{"compound": "Sc4Ag3Au2", "space_group": "P-3m1", "method": "r²SCAN", "electric field gradient (EFG) V_zz at gold nuclei [×10²¹ V/m²]": 12.3, "Au quadrupolar asymmetry parameter η_Q": 0.00, "magnitude of the Au quadrupole coupling constant [MHz]": 163, "maximum gold nuclear quadrupole resonance (NQR) frequency [MHz]": 81.4}
{"compound": "AlGaAs2(110)/Y3Si5 interface", "method": "r²SCAN", "specific interfacial energy [J m⁻²]": 0.10}
{"compound": "Cu3SbSe3", "space_group": "Pnma, #62", "system": "on the r2SCAN structure", "method": "G0W0 from PBE", "calculated direct gap E_g^dir [eV]": 1.43}
{"compound": "CsPu2O6", "space_group": "P-1, #2", "method": "r²SCAN", "cell volume per atom [Å³/atom]": 19.3}
{"compound": "Ba3(BO3)As", "space_group": "P63/mmc, #194", "system": "potassium replacing barium (KBa), site 4f at 1/3 2/3 0.6, in the growth that favours it most", "method": "r²SCAN with HSE06 band edges", "remark": "further charges may be stable", "defect formation energy at mid-gap [eV]": -0.19}
{"compound": "RhF4", "space_group": "P21/c, #14", "method": "r²SCAN+rVV10", "rms vibrational amplitude of rhodium along a single axis at T = 298 K [angstrom]": 0.084, "rms vibrational amplitude of fluorine along a single axis at T = 298 K [angstrom]": 0.118}
{"compound": "Ag2Al2Se3S", "space_group": "C2, #5", "method": "r²SCAN", "Se a-axis RMS displacement at 298 K [angstrom]": 0.127, "b-axis RMS displacement of Se at 298 K [angstrom]": 0.114, "√⟨u_c²⟩ of Se at 298 K [angstrom]": 0.112, "S a-axis RMS displacement at 298 K [angstrom]": 0.102, "b-axis RMS displacement of S at 298 K [angstrom]": 0.114, "√⟨u_c²⟩ of S at 298 K [angstrom]": 0.115}
{"compound": "TaReSi", "space_group": "P-62m", "method": "r²SCAN", "lowest plasmon energy [eV]": 22.07, "width of the hyperbolic region [eV]": 0.00}
{"compound": "FeCu6Zn5", "space_group": "Cmmm", "method": "r²SCAN+SOC", "magnetocrystalline anisotropy constant [MJ/m³]": 0.061, "E_MAE [meV per magnetic atom]": 0.056, "anisotropy field [T]": 0.61, "κ (magnetic hardness)": 1.11, "theoretical limit of the magnetic energy product (BH)_max [kJ/m³]": 12}
{"compound": "VMn4Ga3", "space_group": "P4/mmm, #123", "method": "r²SCAN+SOC", "magnetocrystalline anisotropy constant [MJ/m³]": -0.12, "E_MAE [meV per magnetic atom]": -0.017}
{"compound": "Y2AuC", "space_group": "P63/mmc, #194", "method": "r²SCAN", "electric field gradient (EFG) V_zz at gold nuclei [×10²¹ V/m²]": 15.9, "Au quadrupolar asymmetry parameter η_Q": 0.00, "magnitude of the Au quadrupole coupling constant [MHz]": 210, "maximum gold nuclear quadrupole resonance (NQR) frequency [MHz]": 105}
{"compound": "WMoS4", "space_group": "P-6m2", "system": "holes", "method": "HSE06+SOC", "peak thermoelectric power factor per relaxation time at 600 K for a thermopower magnitude of 100 μV/K or more [×10¹⁰ W/(m K² s)]": 8.8, "peak thermoelectric power factor per relaxation time at 900 K for a thermopower magnitude of 100 μV/K or more [×10¹⁰ W/(m K² s)]": 19}
{"compound": "Ba2CeNpO6", "space_group": "Fm-3m, #225", "method": "r²SCAN", "Np–O nearest-neighbor distance [angstrom]": 2.21, "Ce–O nearest-neighbor distance [angstrom]": 2.23, "Ba–O nearest-neighbor distance [angstrom]": 3.14}
{"compound": "C18H13N3O3", "space_group": "P-1", "method": "r²SCAN+rVV10 shifted to the HSE06 gap", "calculated absorption onset relative to the band gap [eV]": 0.09, "direct contribution to the absorption coefficient at 589 nm [per μm]": 2.9}
{"compound": "Fe2SbCl8", "space_group": "C2/m, #12", "method": "r²SCAN+U+rVV10 shifted to the HSE06 gap", "limiting efficiency of a 0.5-micrometre-thick solar cell based on the direct absorption spectrum [%]": 5.0}
{"compound": "Ag2CdSiSeS3", "space_group": "Cm, #8", "method": "r²SCAN", "S a-axis RMS displacement at 298 K [angstrom]": 0.135, "b-axis RMS displacement of S at 298 K [angstrom]": 0.123, "√⟨u_c²⟩ of S at 298 K [angstrom]": 0.125}
{"compound": "AlTaO4", "space_group": "I41md", "system": "Fe on Ta's site, in the growth that favours it most", "method": "r²SCAN with HSE06 band edges", "charge-state +1 formation energy (E_F at the VB maximum) [eV]": 1.97}
{"compound": "CaAuF4", "space_group": "I4/mcm, #140", "system": "197Au Mössbauer spectrum", "method": "r²SCAN", "gold quadrupole splitting Δ [mm/s]": -0.73, "electric field gradient (EFG) V_zz at gold nuclei [×10²¹ V/m²]": -6.27, "Au quadrupolar asymmetry parameter η_Q": 0.76}
{"compound": "LaFe2GeP", "space_group": "I4mm, #107", "method": "r²SCAN+SOC", "magnetocrystalline anisotropy constant [MJ/m³]": 0.59, "E_MAE [meV per magnetic atom]": 0.16}
{"compound": "hexagonal perovskite Ba5Ta4O15", "system": "neodymium replacing barium (NdBa), site 2d at 1/3 2/3 0.21, in the growth that favours it most", "method": "r²SCAN with HSE06 band edges", "remark": "further charges may be stable", "defect formation energy at mid-gap [eV]": -1.29}
{"compound": "Ag2HgI4", "space_group": "P-42m, #111", "method": "r²SCAN+rVV10", "Ag quadrupolar asymmetry parameter η_Q": 0.69, "electric field gradient (EFG) V_zz at mercury nuclei [×10²¹ V/m²]": 4.83, "Hg quadrupolar asymmetry parameter η_Q": 0.00, "magnitude of the Hg quadrupole coupling constant [MHz]": 45.2, "maximum mercury nuclear quadrupole resonance (NQR) frequency [MHz]": 22.6}
{"compound": "A15 Mo3Si", "method": "r²SCAN", "lowest plasmon energy [eV]": 22.02}
{"compound": "Zr3Ni20B6", "space_group": "Fm-3m, #225", "method": "r²SCAN", "lowest plasmon energy [eV]": 17.91}
{"compound": "Sr2ScInS5", "space_group": "Cmc21", "system": "electrons", "method": "HSE06+SOC", "thermopower at 300 K for a doping level of 1e+21 cm⁻³ [μV/K]": -26}